Crystal, Space group, Functional, Reflectance (450 nm) [%], Reflectance (550 nm) [%], Reflectance (633 nm) [%], Reflectance (650 nm) [%]
LaCu2Al2, I4/mmm, DFT-r2SCAN, 52, 43, 54, 57
ZrRh2, P63/mmc, DFT-r2SCAN, 57, 60, 57, 57
Ni3Cu2Ge, Cmmm, DFT-r2SCAN, 53, 63, 64, 64
Rh2ZnSn, P4/mmm, DFT-r2SCAN, 48, 46, 51, 52
Mn3AlC, Pm-3m, DFT-r2SCAN, 45, 49, 51, 52
Ba2PtSb3, Fmmm, r2SCAN+rVV10, 45, 43, 46, 46
Mg5Au3, I4/mcm, DFT-r2SCAN, 77, 76, 79, 79
Mg2Cu3Ge2, C2/m, DFT-r2SCAN, 57, 61, 64, 64